DFT results

perovskite superlattice with SrTiO3 and CaHfO3 layered parallel to the (001) plane, 1 and 1 cation planes in turn, stress-free
functional: DFT-PBEsol
remark: not checked against measurements
energy relative to 0.5 perovskite SrTiO3 + 0.5 perovskite CaHfO3: 124.4 meV per formula unit